DFT results

Q: What does DFT (PBEsol) give for Y4AlGaSn4 (Pmmn) (2 + 2 superlattice)?
A: The D(E) averaged from about 0.4 eV below to about 0.4 eV above E<sub>F</sub> is 0.498 states/eV per atom.

Task: estimate the WC result for CuNi<sub>3</sub>Ca<sub>2</sub>Ge<sub>2</sub> (P3m1, no. 156).
Answer: D(E) averaged from about 0.4 eV below to about 0.4 eV above E<sub>F</sub> 0.521 states/eV per atom

Q: What does DFT (PBEsol) give for Cu<sub>2</sub>Co<sub>2</sub>NbTi (P-3m1, no. 164)?
A: The D(E) averaged from about 0.4 eV below to about 0.4 eV above E<sub>F</sub> is 0.978 states/eV per atom.

Task: estimate the r2SCAN meta-GGA result for HfTe<sub>2</sub> (hafnium ditelluride) (P6<sub>3</sub>mc, no. 186).
Answer: D(E) averaged from about 0.4 eV below to about 0.4 eV above E<sub>F</sub> 0.202 states/eV per atom

Q: What does r2SCAN meta-GGA give for Cu<sub>6</sub>SiGe (P2<sub>1</sub>/m, no. 11) (2/2 SL) (remark: doubtful: differences from other cells or methods may come from unequal k-meshes, smearings or other settings)?
A: The D(E) averaged from about 0.4 eV below to about 0.4 eV above E<sub>F</sub> is 0.268 states/eV per atom.

Q: What does SCAN give for PbAuY<sub>2</sub> (P2<sub>1</sub>/m, no. 11)?
A: The D(E) averaged from about 0.4 eV below to about 0.4 eV above E<sub>F</sub> is 0.684 states/eV per atom.

Q: What does DFT-LDA give for Co<sub>2</sub>Al (Fd-3m, no. 227)?
A: The D(E) averaged from about 0.4 eV below to about 0.4 eV above E<sub>F</sub> is 1.323 states/eV per atom, the degree of spin polarisation around E<sub>F</sub> is -29.35 % and the max. atomic spin moment m<sub>s</sub> is 0.954 μB.

Q: What does DFT-LDA give for CoIrGe (P4/nmm, no. 129)?
A: The D(E) averaged from about 0.4 eV below to about 0.4 eV above E<sub>F</sub> is 1.172 states/eV per atom, the degree of spin polarisation around E<sub>F</sub> is -30.15 % and the max. atomic spin moment m<sub>s</sub> is 0.869 μB.